Relaxed structures from a DFT study of Hf on Si's site at the 90° Shockley partial in Si (Fd-3m)

They can include metastable forms and reference structures, such as a clean host or a free molecule. Learned potentials proposed many of the starting structures, and made any amorphous part.

The defect in the dipole's cell (HfSi575, charge -1, net moment 1 μB), relaxed in r2SCAN:
576
Lattice="18.8433 -18.9121 -0.0004 21.0148 18.9121 -0.0003 0 0 15.3992" pbc="T T T"
Si 16.453 -13.003 0.037
Si 23.086 -12.994 0.042
Si 18.668 -12.211 0.033
Si 25.258 -12.158 0.038
Si 11.926 -9.87 0.024
Si 7.477 -6.667 0.044
Si 9.707 -5.797 0.042
Si 30.704 3.337 0.041
Si 30.71 5.76 0.036
Si 32.941 6.638 0.037
Si 26.254 9.048 0
Si 28.496 9.843 0.025
Si 21.753 12.209 0.029
Si 17.329 13.014 0.022
Si 23.97 12.994 0.041
Si 21.014 -16.155 0.09
Si 16.549 -15.362 0.073
Si 9.698 -3.378 0.064
Si 31.767 -2.86 0.076
Si 5.071 -2.752 0.1
Si 37.92 -0.396 0.145
Si 35.352 2.738 0.079
Si 8.653 2.901 0.127
Si 4.345 3.566 0.096
Si 17.221 15.363 0.057
Si 23.874 15.354 0.079
Si 19.404 16.161 0.072
Si 4.751 -0.395 0.249
Si 2.497 0.4 0.174
Si 35.641 0.382 0.174
Si 31.287 -0.591 0.487
Si 9.099 0.622 0.527
Si 11.365 0.633 1.425
Si 29.041 -0.611 1.493
Si 15.742 -0.394 1.702
Si 26.427 -3.589 1.833
Si 13.148 -3.477 1.825
Si 19.89 -3.544 1.844
Si 28.641 -2.899 1.812
Si 15.448 -2.742 1.826
Si 22.123 -2.74 1.845
Si 22.374 -0.388 1.807
Si 18.003 0.399 1.775
Si 24.617 0.408 1.787
Si 18.281 2.751 1.826
Si 11.78 2.916 1.786
Si 20.519 3.55 1.843
Si 13.993 3.606 1.807
Si 14.052 5.946 1.845
Si 15.293 -9.847 1.924
Si 21.947 -9.847 1.92
Si 28.522 -9.794 1.873
Si 17.524 -9.06 1.916
Si 24.142 -9.039 1.914
Si 30.736 -6.782 1.869
Si 17.555 -6.697 1.879
Si 24.162 -6.696 1.879
Si 32.912 -5.964 1.943
Si 13.084 -5.86 1.878
Si 19.787 -5.904 1.876
Si 26.366 -5.926 1.86
Si 24.957 2.75 1.852
Si 27.258 3.489 1.864
Si 20.627 5.909 1.873
Si 27.33 5.864 1.898
Si 16.254 6.727 1.857
Si 22.862 6.697 1.886
Si 9.689 6.803 1.865
Si 16.269 9.077 1.882
Si 22.896 9.06 1.917
Si 11.905 9.816 1.871
Si 25.13 9.841 1.93
Si 18.474 9.86 1.908
Si 18.434 12.213 1.94
Si 17.699 -16.149 2.001
Si 19.895 -15.354 2.005
Si 13.091 -13.03 1.967
Si 19.788 -12.998 1.963
Si 15.317 -12.218 1.956
Si 21.985 -12.201 1.961
Si 10.814 -9.037 1.951
Si 10.827 -6.63 1.955
Si 6.321 -5.895 1.974
Si 32.849 -3.634 1.99
Si 6.249 -3.521 2.011
Si 34.985 -2.761 2.005
Si 8.47 -2.653 2.025
Si 31.955 2.644 2
Si 5.446 2.767 2.031
Si 34.178 3.511 1.991
Si 7.572 3.662 2.039
Si 7.511 5.994 1.969
Si 29.594 6.615 1.951
Si 29.61 9.021 1.952
Si 25.107 12.212 1.961
Si 20.635 13.002 1.955
Si 20.531 15.358 1.989
Si 22.731 16.147 2.006
Si 1.417 -0.403 2.08
Si 34.617 -0.415 2.148
Si 39.021 0.403 2.056
Si 5.821 0.42 2.197
Si 32.329 0.309 2.332
Si 8.097 -0.313 2.384
Si 12.375 -0.302 3.423
Si 28.057 0.303 3.508
Si 14.667 0.41 3.601
Si 12.025 -2.647 3.742
Si 19.073 -0.397 3.714
Si 25.756 -0.396 3.653
Si 21.325 0.409 3.738
Si 14.996 2.757 3.726
Si 10.777 3.761 3.738
Si 18.64 -9.844 3.846
Si 25.228 -9.823 3.843
Si 14.169 -9.054 3.845
Si 20.854 -9.049 3.84
Si 27.424 -9.045 3.8
Si 14.197 -6.672 3.808
Si 20.884 -6.69 3.805
Si 27.425 -6.725 3.788
Si 29.644 -6.044 3.785
Si 16.451 -5.904 3.799
Si 23.099 -5.887 3.8
Si 29.648 -3.739 3.756
Si 16.548 -3.54 3.759
Si 23.202 -3.53 3.769
Si 18.808 -2.75 3.765
Si 25.425 -2.74 3.752
Si 28.4 2.651 3.765
Si 21.602 2.76 3.77
Si 23.864 3.548 3.781
Si 17.216 3.555 3.752
Si 17.315 5.917 3.786
Si 23.967 5.91 3.811
Si 10.781 6.067 3.778
Si 12.999 6.749 3.778
Si 19.536 6.702 3.801
Si 26.222 6.676 3.825
Si 13.001 9.069 3.799
Si 19.566 9.06 3.831
Si 15.199 9.843 3.825
Si 21.784 9.849 3.846
Si 21.015 -16.154 3.937
Si 16.562 -15.353 3.919
Si 16.461 -12.994 3.885
Si 23.087 -12.992 3.892
Si 18.675 -12.204 3.883
Si 25.259 -12.156 3.888
Si 11.931 -9.857 3.875
Si 7.476 -6.663 3.896
Si 9.706 -5.795 3.893
Si 9.697 -3.377 3.915
Si 31.782 -2.884 3.939
Si 5.07 -2.754 3.947
Si 35.368 2.752 3.924
Si 30.734 3.377 3.896
Si 4.346 3.567 3.944
Si 30.72 5.789 3.885
Si 32.951 6.656 3.888
Si 26.253 9.055 3.855
Si 28.495 9.849 3.877
Si 15.168 12.174 3.86
Si 21.751 12.209 3.877
Si 17.344 13 3.875
Si 23.969 12.992 3.89
Si 17.25 15.35 3.916
Si 23.873 15.353 3.926
Si 19.427 16.157 3.924
Si 37.976 -0.395 3.991
Si 2.5 0.401 4.009
Si 35.727 0.4 4.026
Si 8.651 2.898 3.978
Si 4.752 -0.396 4.091
Si 31.337 -0.608 4.312
Si 9.095 0.619 4.379
Si 11.361 0.632 5.278
Si 29.104 -0.6 5.37
Si 15.739 -0.393 5.553
Si 22.435 -0.386 5.646
Si 17.998 0.402 5.626
Si 24.712 0.396 5.617
Si 11.778 2.915 5.638
Si 28.522 -9.79 5.723
Si 30.735 -6.77 5.723
Si 17.561 -6.692 5.729
Si 24.17 -6.688 5.729
Si 13.084 -5.858 5.729
Si 19.794 -5.899 5.726
Si 26.376 -5.914 5.71
Si 26.445 -3.574 5.681
Si 13.147 -3.476 5.676
Si 19.902 -3.539 5.692
Si 28.663 -2.885 5.665
Si 15.446 -2.741 5.677
Si 22.14 -2.734 5.691
Si 24.98 2.745 5.694
Si 18.28 2.754 5.676
Si 27.28 3.475 5.698
Si 13.991 3.605 5.66
Si 20.519 3.552 5.696
Si 14.052 5.946 5.701
Si 20.626 5.911 5.725
Si 27.34 5.855 5.741
Si 16.254 6.723 5.721
Si 22.862 6.698 5.74
Si 9.688 6.805 5.715
Si 11.904 9.825 5.722
Si 17.708 -16.144 5.85
Si 13.101 -13.021 5.815
Si 19.793 -12.994 5.813
Si 15.326 -12.211 5.806
Si 21.989 -12.196 5.811
Si 15.298 -9.841 5.774
Si 21.952 -9.842 5.77
Si 17.529 -9.055 5.766
Si 10.816 -9.035 5.803
Si 24.147 -9.032 5.764
Si 10.827 -6.628 5.807
Si 32.923 -5.981 5.793
Si 6.318 -5.893 5.827
Si 32.871 -3.659 5.842
Si 35.002 -2.768 5.848
Si 31.98 2.653 5.84
Si 34.196 3.521 5.841
Si 7.511 5.995 5.82
Si 29.599 6.621 5.801
Si 29.611 9.025 5.803
Si 16.272 9.07 5.76
Si 22.895 9.061 5.77
Si 25.129 9.841 5.784
Si 18.477 9.854 5.762
Si 18.441 12.205 5.796
Si 25.105 12.213 5.814
Si 20.64 13 5.808
Si 20.54 15.354 5.846
Si 19.902 -15.349 5.855
Si 6.246 -3.519 5.863
Si 8.467 -2.653 5.875
Si 1.445 -0.401 5.928
Si 39.067 0.412 5.899
Si 5.443 2.768 5.881
Si 7.571 3.663 5.89
Si 22.738 16.147 5.858
Si 34.686 -0.414 5.966
Si 5.809 0.419 6.048
Si 32.429 0.324 6.098
Si 8.089 -0.313 6.236
Si 12.372 -0.305 7.274
Si 28.137 0.302 7.421
Si 25.813 -0.395 7.525
Si 14.663 0.408 7.45
Si 27.433 -6.716 7.638
Si 29.647 -6.02 7.641
Si 16.452 -5.904 7.648
Si 29.664 -3.712 7.618
Si 16.551 -3.54 7.607
Si 23.213 -3.525 7.616
Si 18.812 -2.749 7.611
Si 25.437 -2.733 7.602
Si 12.023 -2.649 7.592
Si 19.087 -0.397 7.553
Si 21.348 0.404 7.57
Si 28.415 2.651 7.609
Si 14.996 2.754 7.576
Si 21.612 2.756 7.616
Si 17.216 3.549 7.604
Si 23.879 3.536 7.627
Si 10.776 3.766 7.588
Si 17.319 5.908 7.641
Si 10.781 6.073 7.629
Si 12.998 6.759 7.63
Si 16.466 -12.992 7.735
Si 23.088 -12.99 7.743
Si 18.679 -12.201 7.733
Si 25.26 -12.153 7.739
Si 11.933 -9.862 7.726
Si 18.643 -9.842 7.696
Si 25.231 -9.818 7.693
Si 14.17 -9.055 7.695
Si 20.858 -9.046 7.691
Si 27.426 -9.036 7.65
Si 7.475 -6.665 7.747
Si 14.198 -6.673 7.658
Si 20.89 -6.687 7.655
Si 23.105 -5.881 7.65
Si 9.705 -5.796 7.744
Si 30.74 3.365 7.741
Si 30.727 5.778 7.728
Si 23.971 5.901 7.659
Si 32.956 6.649 7.738
Si 19.536 6.703 7.653
Si 26.228 6.659 7.674
Si 26.256 9.043 7.705
Si 12.998 9.083 7.653
Si 19.567 9.061 7.687
Si 28.495 9.846 7.729
Si 15.19 9.874 7.692
Si 21.784 9.851 7.698
Si 15.151 12.215 7.745
Si 21.752 12.211 7.732
Si 17.344 12.997 7.724
Si 23.969 12.996 7.743
Si 21.013 -16.153 7.79
Si 16.569 -15.35 7.77
Si 9.695 -3.377 7.766
Si 31.817 -2.893 7.779
Si 5.07 -2.751 7.801
Si 38.02 -0.392 7.823
Si 35.797 0.411 7.836
Si 35.379 2.751 7.772
Si 8.651 2.901 7.828
Si 4.345 3.568 7.796
Si 17.248 15.342 7.769
Si 23.873 15.356 7.781
Si 19.425 16.156 7.776
Si 2.49 0.401 7.876
Si 31.448 -0.595 8.037
Si 4.746 -0.394 7.951
Si 9.092 0.621 8.229
Si 11.36 0.632 9.127
Si 29.25 -0.573 9.289
Si 15.742 -0.396 9.398
Si 26.464 -3.562 9.526
Si 13.148 -3.478 9.525
Si 19.901 -3.542 9.539
Si 28.675 -2.846 9.53
Si 15.447 -2.743 9.524
Si 22.139 -2.739 9.537
Si 22.425 -0.39 9.493
Si 18.003 0.398 9.466
Si 24.702 0.385 9.46
Si 18.283 2.749 9.524
Si 24.984 2.733 9.549
Si 11.777 2.915 9.487
Si 27.291 3.447 9.545
Si 20.521 3.55 9.54
Si 13.991 3.605 9.508
Si 14.052 5.945 9.547
Si 15.293 -9.852 9.623
Si 21.953 -9.841 9.62
Si 28.526 -9.778 9.574
Si 17.524 -9.062 9.616
Si 24.149 -9.028 9.614
Si 17.558 -6.697 9.578
Si 24.176 -6.683 9.579
Si 30.736 -6.742 9.583
Si 13.084 -5.861 9.578
Si 19.791 -5.903 9.574
Si 26.381 -5.902 9.56
Si 31.991 2.561 9.645
Si 27.341 5.835 9.596
Si 20.628 5.909 9.573
Si 29.596 6.606 9.641
Si 16.254 6.722 9.569
Si 22.863 6.696 9.585
Si 9.69 6.815 9.566
Si 16.272 9.07 9.607
Si 22.897 9.06 9.618
Si 11.904 9.848 9.576
Si 25.13 9.841 9.631
Si 18.474 9.861 9.615
Si 17.702 -16.147 9.705
Si 19.898 -15.351 9.708
Si 13.094 -13.051 9.663
Si 19.791 -12.995 9.665
Si 15.318 -12.226 9.655
Si 21.988 -12.196 9.662
Si 10.815 -9.04 9.652
Si 10.827 -6.632 9.656
Si 6.319 -5.893 9.677
Si 32.897 -5.882 9.673
Si 6.247 -3.519 9.714
Si 34.982 -2.787 9.693
Si 8.467 -2.652 9.726
Si 5.444 2.77 9.732
Si 34.189 3.482 9.7
Si 7.572 3.667 9.74
Si 7.514 6 9.67
Si 29.612 9.017 9.654
Si 18.435 12.214 9.653
Si 25.106 12.213 9.663
Si 20.636 13.004 9.661
Si 20.535 15.36 9.7
Si 22.734 16.15 9.713
Si 32.782 -3.531 9.795
Si 1.42 -0.4 9.796
Si 34.819 -0.429 9.775
Si 32.596 0.215 9.848
Si 39.027 0.405 9.782
Si 5.812 0.422 9.901
Si 8.091 -0.312 10.087
Si 12.375 -0.304 11.121
Si 27.979 0.25 11.278
Si 14.668 0.408 11.297
Si 12.025 -2.648 11.441
Si 19.076 -0.4 11.399
Si 25.716 -0.446 11.396
Si 21.329 0.405 11.41
Si 14.997 2.754 11.424
Si 10.776 3.766 11.437
Si 18.636 -9.85 11.546
Si 25.237 -9.809 11.542
Si 14.165 -9.065 11.544
Si 20.85 -9.055 11.54
Si 27.432 -9.015 11.499
Si 14.194 -6.68 11.507
Si 20.88 -6.697 11.503
Si 27.446 -6.689 11.488
Si 29.655 -5.957 11.492
Si 16.448 -5.909 11.497
Si 23.093 -5.897 11.499
Si 29.713 -3.632 11.475
Si 16.548 -3.544 11.455
Si 23.194 -3.544 11.467
Si 18.809 -2.753 11.459
Si 25.423 -2.784 11.459
Si 28.375 2.6 11.484
Si 21.607 2.756 11.462
Si 17.218 3.548 11.451
Si 23.871 3.539 11.469
Si 17.32 5.907 11.488
Si 23.969 5.903 11.505
Si 10.782 6.072 11.477
Si 19.537 6.702 11.501
Si 26.225 6.664 11.517
Si 12.999 6.756 11.476
Si 12.999 9.078 11.495
Si 19.568 9.061 11.535
Si 15.188 9.873 11.533
Si 21.784 9.85 11.546
Si 21.014 -16.152 11.642
Si 16.558 -15.361 11.624
Si 16.455 -13.002 11.587
Si 23.091 -12.987 11.593
Si 18.669 -12.21 11.584
Si 25.263 -12.146 11.588
Si 11.926 -9.874 11.574
Si 7.476 -6.666 11.596
Si 9.706 -5.796 11.592
Si 9.697 -3.377 11.614
Si 31.668 -2.368 11.584
Hf 30.715 0.481 11.615
Si 35.368 2.728 11.63
Si 30.762 3.333 11.582
Si 4.346 3.571 11.646
Si 30.714 5.77 11.575
Si 32.953 6.63 11.585
Si 26.255 9.046 11.55
Si 28.495 9.844 11.577
Si 15.144 12.215 11.573
Si 21.752 12.211 11.581
Si 17.332 13.011 11.581
Si 23.969 12.995 11.592
Si 17.234 15.362 11.624
Si 23.872 15.356 11.631
Si 19.416 16.159 11.631
Si 5.069 -2.751 11.651
Si 37.958 -0.395 11.72
Si 2.489 0.402 11.729
Si 8.652 2.9 11.677
Si 4.745 -0.393 11.801
Si 35.697 0.379 11.768
Si 9.097 0.621 12.078
Si 11.364 0.632 12.976
Si 15.742 -0.396 13.248
Si 28.982 -0.595 13.293
Si 22.387 -0.392 13.337
Si 18.002 0.397 13.317
Si 24.64 0.397 13.315
Si 11.779 2.915 13.336
Si 28.524 -9.781 13.418
Si 30.733 -6.755 13.406
Si 17.553 -6.702 13.428
Si 24.157 -6.702 13.43
Si 13.083 -5.862 13.427
Si 19.786 -5.907 13.424
Si 26.359 -5.932 13.414
Si 26.426 -3.602 13.401
Si 13.148 -3.479 13.374
Si 19.893 -3.546 13.389
Si 32.75 -3.471 13.425
Si 28.623 -2.893 13.388
Si 15.447 -2.743 13.374
Si 22.129 -2.743 13.388
Si 18.283 2.748 13.373
Si 24.965 2.741 13.393
Si 20.52 3.549 13.389
Si 27.27 3.465 13.41
Si 13.993 3.604 13.357
Si 27.332 5.846 13.439
Si 14.053 5.945 13.395
Si 20.628 5.909 13.422
Si 16.255 6.722 13.416
Si 22.863 6.696 13.433
Si 9.69 6.813 13.412
Si 16.271 9.07 13.448
Si 11.905 9.838 13.415
Si 13.078 -13.064 13.518
Si 19.787 -12.999 13.514
Si 15.306 -12.235 13.506
Si 21.984 -12.202 13.511
Si 15.287 -9.86 13.474
Si 21.945 -9.85 13.469
Si 17.519 -9.067 13.465
Si 10.814 -9.042 13.5
Si 24.139 -9.042 13.463
Si 10.827 -6.633 13.504
Si 6.32 -5.893 13.525
Si 32.871 -5.844 13.457
Si 34.949 -2.751 13.542
Si 34.166 3.466 13.536
Si 7.513 5.999 13.518
Si 29.593 6.598 13.502
Si 29.612 9.012 13.498
Si 22.897 9.06 13.466
Si 25.13 9.841 13.478
Si 18.473 9.861 13.462
Si 18.434 12.215 13.497
Si 25.107 12.212 13.511
Si 20.636 13.003 13.51
Si 20.532 15.358 13.549
Si 17.698 -16.15 13.558
Si 19.894 -15.354 13.558
Si 6.249 -3.519 13.562
Si 8.469 -2.652 13.575
Si 1.42 -0.402 13.646
Si 39.027 0.404 13.636
Si 31.95 2.56 13.571
Si 5.446 2.77 13.581
Si 7.573 3.666 13.589
Si 22.732 16.148 13.562
Si 34.529 -0.418 13.671
Si 5.815 0.422 13.749
Si 32.164 0.162 13.784
Si 8.094 -0.312 13.935
Si 12.377 -0.305 14.971
Si 27.879 0.321 15.128
Si 14.669 0.408 15.148
Si 27.423 -6.73 15.338
Si 29.642 -6.052 15.336
Si 16.448 -5.908 15.348
Si 23.089 -5.896 15.35
Si 29.643 -3.752 15.312
Si 16.548 -3.543 15.306
Si 23.183 -3.541 15.322
Si 18.808 -2.753 15.311
Si 25.398 -2.756 15.309
Si 12.026 -2.649 15.29
Si 19.071 -0.399 15.254
Si 25.643 -0.405 15.252
Si 21.323 0.406 15.27
Si 28.358 2.644 15.34
Si 14.998 2.754 15.274
Si 21.603 2.757 15.314
Si 17.219 3.546 15.3
Si 23.866 3.543 15.323
Si 10.778 3.766 15.286
Si 17.32 5.905 15.334
Si 10.783 6.073 15.325
Si 19.537 6.701 15.35
Si 13 6.756 15.323
Si 12.999 9.079 15.339
Si 18.635 -9.851 15.395
Si 25.226 -9.825 15.392
Si 14.164 -9.062 15.394
Si 20.848 -9.055 15.389
Si 27.422 -9.048 15.35
Si 14.195 -6.678 15.357
Si 20.876 -6.697 15.355
Si 23.967 5.906 15.356
Si 26.223 6.668 15.369
Si 19.568 9.06 15.381
Si 21.785 9.849 15.395
Si 15.182 9.891 15.36
Si 15.134 12.241 15.375
